At the ωB97M-V//ωB97X-D3(BJ) level, gaseous VCp (name: (cyclopentadienyl)vanadium) (remark: a ground state's spin is unsure) shows a V 3d character of the added electron's orbital in the geometry-optimised anion of 74 %, a C 2p character of the added electron's orbital in the geometry-optimised anion of 13 %, a share of the attached electron's orbital in the relaxed anion not accounted for by the isolated atoms' occupied shells of 13 % and a r_rms (added-electron orbital, anion at its optimized geometry) of 1.8 Å.